First-principles data

When Hf<sub>3</sub>GaO in Cmcm, orthorhombic is calculated with DFT-PBEsol, the shear modulus G is 73 GPa and the elastic modulus is 190 GPa.
When Y<sub>4</sub>N<sub>3</sub> in R-3m, rhombohedral is calculated with r2SCAN+D4, the shear modulus G is 65 GPa and the elastic modulus is 164 GPa.
When BiNi<sub>2</sub>InO<sub>6</sub> in R3, rhombohedral is calculated with DFT (r2SCAN), the shear modulus G is 73 GPa and the elastic modulus is 190 GPa.
We ran r2SCAN+U on Sr6Y3Cu8FeO22 in P2/m and found that its shear modulus G is 65 GPa and its elastic modulus is 169 GPa.
We ran r2SCAN+rVV10 on hydrogen azide (N<sub>3</sub>H) in Cc, monoclinic and found that its shear modulus G is 7 GPa and its elastic modulus is 17 GPa.
When In<sub>3</sub>GeO<sub>6</sub> in Cmc2<sub>1</sub>, orthorhombic is calculated with DFT (r2SCAN), the shear modulus G is 46 GPa and the elastic modulus is 125 GPa.
When Sc<sub>2</sub>GeP in I4<sub>1</sub>/amd, tetragonal is calculated with DFT (r2SCAN), the shear modulus G is 24 GPa and the elastic modulus is 66 GPa.
We ran DFT (r2SCAN) on Ni<sub>6</sub>ZnSn in Fm-3m, cubic and found that its shear modulus G is 85 GPa and its elastic modulus is 221 GPa.
We ran DFT (r2SCAN) on monazite-type strontium selenate and found that its shear modulus G is 31 GPa and its elastic modulus is 79 GPa.
We ran r2SCAN+U on Ni<sub>5</sub>(SeO<sub>3</sub>)<sub>4</sub>Br<sub>2</sub> in P-1, triclinic and found that its shear modulus G is 30 GPa and its elastic modulus is 78 GPa.
When Nd<sub>2</sub>Cu<sub>2</sub>Hg in P4/mbm, tetragonal is calculated with DFT (r2SCAN), the shear modulus G is 19 GPa and the elastic modulus is 52 GPa.
When ordered IrSn<sub>0.5</sub>Si<sub>0.5</sub> in Pmmn, orthorhombic is calculated with DFT (r2SCAN), the shear modulus G is 81 GPa and the elastic modulus is 214 GPa.